Ta9Zn2Pd25 in Immm, No. 71, middle pair / DFT (r2SCAN) / shortest Zn–Zn distance: 3.879 Å
Ba6Au3Cu9Zn2As10 in C2, No. 5, pair in the close arrangement / DFT (r2SCAN) / shortest Zn–Zn distance: 2.945 Å
Zr2ZnPd8Ag in Cm, close pair / DFT (r2SCAN) / shortest Zn–Zn distance: 3.066 Å
Sr6Ga9Al13Zn2 in C2, No. 5, middle pair / DFT (r2SCAN) / shortest Zn–Zn distance: 3.182 Å
BaNb6ZnO9 in I212121, far pair / DFT (r2SCAN) / shortest Zn–Zn distance: 5.216 Å
Zn2Si33C35 in P1, No. 1, pair in the close arrangement / DFT (r2SCAN) / shortest Zn–Zn distance: 2.947 Å